Simulation summary

We ran LDA on an isolated sheet of rhombohedral SnSb2Te4 in No. 166 (2-layer) and found that its E_vac − E_VBM is 5.03 eV. We ran LDA on the (11-20) surface of InGa2Al2Sb5 in R3m (6.7 Å film) and found that its E_vac − E_VBM is 4.91 eV. When a (10-10) slab of trigonal Pb2SnSeTe2 in No. 164 (7.8 Å thick film) is calculated with HSE06, the E_vac − E_VBM is 5.08 eV. When a (100) film of GeSiN2O (about 10 Å thick (on the ordered crystal's own axes), with Sb for the outermost N) is calculated with PBE, the E_vac − E_VBM is 4.50 eV.